DFT results

[PBEsol] beta-Si3N4 (P63/m), at 9 GPa: computed bandgap energy = 4.3 eV; vs experiment: Si3N4 (amorphous) at ambient pressure: band gap = 5.0 eV (approximate value)
[r2SCAN] In9Pb (C2): computed bandgap energy = 0.0 eV
[PBE] K2NiF4-type MnO4Sr2, -0.8% biaxial strain in the (001) plane: computed bandgap energy = 0.6 eV
[HSE03] BiNbO4 (Cmmm), at 8 GPa: computed bandgap energy = 2.0 eV; vs experiment: BiNbO4 (phase not stated) at ambient pressure: band gap = 2.6 eV
[B3LYP+D3(BJ)-ATM] La4O9Y2 (R3), +0.5% biaxial strain in the (0001) plane: computed bandgap energy = 5.9 eV
[LDA] Ge2HfNbO6 (P4/mmm): computed bandgap energy = 0.0 eV
[B3LYP] ordered Cd0.5Zn0.5Se0.5Te0.5 (Pmm2), -0.8% biaxial strain in the (100) plane: computed bandgap energy = 1.7 eV
[PBE+SOC] PbSnS2 (R-3m): computed bandgap energy = 0.2 eV; vs experiment: PbSnS2 (Pnma): optical gap = 1.05 eV
[GW (G₀W₀@PBE)] Mg3SSeTe (P3m1): computed bandgap energy = 2.8 eV
[HSEsol] Br2I2SnSr (R3m): computed bandgap energy = 2.7 eV
[HSE06@PBE] HfO8Si3 (Fmm2): computed bandgap energy = 6.5 eV
[PBEsol] O8RuV3 (Cmmm), -1.5% uniaxial strain along [001]: computed bandgap energy = 0.0 eV
[PBE] NbReSSe3 (P3m1): computed bandgap energy = 0.0 eV
[PBEsol] AlIn5P6 (P-4m2), at 6 GPa: computed bandgap energy = 1.3 eV
[GW (G₀W₀@PBE)] h-BN (P63/mmc), +2.4% biaxial strain in the (0001) plane: computed bandgap energy = 4.9 eV; vs experiment: unstrained BN (hexagonal, P63/mmc): band gap = 6.0 eV (direct)
[HSE06+D3(BJ)] CuTe2Cl, sheet, +2.4% biaxial strain in its plane: computed bandgap energy = 2.0 eV